DFT results

Calculations on a C atom (in C4H10Al; bonded to 3 H and C; one of 2 alike) of reacted AlEt3 (split into C4H10Al (on O) and C2H5 (on Si)) on dehydrated amorphous SiO2 with strained, exposed Si sites and 1.4 free OH/nm² (adsorbed at an areal density of 0.69/nm²) with r2SCAN+rVV10 (remark: one small patch, and a learned potential made the glass; the surface is metastable, as it has a lower form; other products may be lower) yield a carbon–hydrogen bond length of 1.09 angstrom, a d(C–C) of 1.54 angstrom and a height relative to the topmost heavy atom of the surface before adsorption of 1.7 angstrom.
With transition-state theory on rev-vdW-DF2//r2SCAN+rVV10, we obtain for the reaction O-H* + Ru(EtCp)2 → O-Ru(EtCp)* + EtCpH (Ru(EtCp)2 = bis(ethylcyclopentadienyl)ruthenium) at a full inhibitor layer of bis(dimethylamino)dimethylsilane (bound by SiMe2(NMe2)2 + H* → SiC4H12N* + C2H7N; 3.1 per nm²), less one molecule per cell, on amorphous Ta2O5 with 4.7×10¹⁴ OH/cm² (1.27 nm² surface unit cell, gas-phase pressure of 10 Pa) (remark: not checked against measurements; no saddle was found; one patch of a glass that a learned potential made; the products lie above the transition state; the slab has a lower form; with estimated vibrations) a base-10 logarithm of the per-site net rate in s⁻¹ at 150 °C, assuming no competing reactions of -21.0, a base-10 logarithm of the per-site net rate in s⁻¹ at 250 °C, assuming no competing reactions of -16.1 and a base-10 logarithm of the per-site net rate in s⁻¹ at 350 °C, assuming no competing reactions of -12.8.